Calculated properties

## FeB-type lanthanum monosilicide, (010) slab, film 4.0 angstroms in thickness
r2SCAN results
E_surf: 0.88 J/m^2

## calcite calcium carbonate (space group R-3c, #167), Cl_O defect, 1 out of 24
HSE06@PBE results
remark: doubtful
calculated largest energy gap near the Fermi level: 2.998 eV

## SnGeSSe (space group Pm)
LDA results
calculated Eg^dir: 0.791 eV

## orthorhombic GeSi11 (space group Pmm2, #25), P_Si defect (site 2 of 7), 1 out of 22
r2SCAN results
calculated largest energy gap near the Fermi level: 0.545 eV
calculated occupied-unoccupied gap: 0.000 eV

## hexagonal ZrTiAs2 (space group P-6m2, #187), P_As defect (next to 6 Zr), 1 out of 16
PET-OMAD-S (machine-learned potential) results
substitution energy E_sub: -0.27 eV

## orthorhombic Nb2O5 (niobium pentoxide) (space group Pmmn, #59), (010) slab, film 19.5 angstroms in thickness
r2SCAN results
E_vac − E_CBM: 4.46 eV
expt.: Nb2O5 (phase not stated): electron affinity 4.33 eV

## cubic CdHg3Te4 (space group P-43m, #215), As_Te defect, doped with 12.5% arsenic
PBE results
remark: doubtful
M_tot per cell: 0.030 μ_B
highest spin magnetic moment among all atomic sites: 0.003 μ_B

## hexagonal NbSiC2 (space group P63mc, #186)
PBEsol results
lattice constant a: 3.185 angstrom
c-axis length: 11.05 angstrom

## trigonal In9Ga3Se6Te5S (space group P31m, #157)
PBE+D3(BJ) results
ΔH_mix relative to In3GaSe2S2 (P3m1) and In3GaSe2Te2 (P3m1): 0.188 meV/atom

## AlGa3N4 (space group P3m1)
r2SCAN results
lattice constant a: 3.163 angstrom
c-axis length: 10.28 angstrom

## tetragonal TiVO4 (space group I-4m2, #119)
SevenNet-l3i5 (machine-learned potential) results
c11: 155.3 GPa
c12: 235.1 GPa
c13: 113.2 GPa
c33: 161.5 GPa
c44: 36.29 GPa

## cubic InTiF4 (space group P-43m, #215), (110) slab, film 7.2 angstroms in thickness
r2SCAN results
E_vac − E_VBM: 3.69 eV

## hexagonal MoSSe (space group P63mc, #186), 2D slab, 2L
HSE06@PBE results
calculated Eg^dir: 1.683 eV

## WSSe (space group Cm), sheet, 1 layer
r2SCAN+D3(BJ) results
average nearest-neighbor distance ⟨dNN⟩: 2.445 angstrom
thickness t measured between outermost atomic centres: 3.434 angstrom
lattice constant a: 3.236 angstrom
b-axis length: 5.593 angstrom

## orthorhombic Ga4AlAs5 (space group Imm2, #44), (100) slab, film 4.0 angstroms in thickness
HSE06@PBE results
E_vac − E_VBM: 5.73 eV

## rhombohedral In3GaN4 (space group R3m, #160), (11-20) slab, film 8.6 angstroms in thickness
r2SCAN+D4 results
remark: doubtful: it includes the strain energy of another functional's geometry
E_surf: 1.62 J/m^2

## pyrite-type PdS2 (space group Pa-3)
WC results
density of states N(E) averaged over approximately EF ± 0.4 eV: 0.569 states/eV per atom

## tetragonal MgZnO2 (space group P4/mmm, #123), (110) slab, film 8.6 angstroms in thickness
HSE06 results
E_vac − E_CBM: 2.87 eV

## hexagonal CoPd (space group P-6m2, #187), (11-20) slab, film 7.9 angstroms in thickness
PBEsol results
average nearest-neighbor distance ⟨dNN⟩: 2.420 angstrom
height difference between the highest and lowest nuclei in the film: 6.862 angstrom
min. internuclear distance: 2.305 angstrom

## rhombohedral ZnBi2Se4 (space group R-3m, #166)
PET-OMAD-S+D3(BJ) (machine-learned potential) results
compression modulus: 53 GPa

## HfSi (hafnium monosilicide), (100) slab, roughly 14 Å in thickness, outermost Hf sites occupied by Ti
PBE results
work function φ: 3.10 eV

## rhombohedral SnSi3 (space group R3m, #160), V_Sn^{0} defect, Si-rich limit, 28-atom supercell
PBEsol results
defect formation enthalpy ΔHf: 2.81 eV

## β-germanium nitride (space group P63/m, #176), V_N^{0} defect (site 1 of 2), Ge-rich limit, 28-atom supercell
PET-OMat-S+D3(BJ) (machine-learned potential) results
defect formation enthalpy ΔHf: 2.23 eV

## triclinic Ge2TiSiN4O2 (space group P1, #1)
SevenNet-0 (machine-learned potential) results
compression modulus: 89 GPa